compound	system	method	remark	vertical charge transition level above the Si0.75Ge0.25 VBM (charge 0 → -1) [eV]	lattice relaxation energy following the vertical 0 → -1 transition [eV]	mass-weighted displacement ΔQ between charge states 0 and -1 [amu^½ Å]
In on Si's site near the interface of pseudomorphic Si0.75Ge0.25 on Si(001)	2.0 Å into the Si from interface 1, at a site bonded to 4 Si	HSE06	one site in one model; one charge is only metastable; this method missed its lab check	-0.03	0.05	1.2